{"formula": "clean (110) surface of molybdenum", "case": "reaction Al(iBu)3 → C12H26Al* + H* (by C-H scission; Al(iBu)3 = triisobutylaluminium) at a full inhibitor layer of butanethiol (bound by BuSH → C4H9S* + ½ H2; 5.9 per nm²), less one molecule per cell,, 1.54 nm² cell", "xc": "optB88-vdW//r²SCAN+rVV10", "remark": "not checked against measurements; an unconfirmed saddle", "E_TS relative to the separated reactants [eV]": 0.62, "activation energy E_a referenced to the adsorbed state [eV]": 1.61, "ΔE‡ shift of the TS level by the inhibitor (inhibited − uninhibited, best site on each) [eV]": 2.69}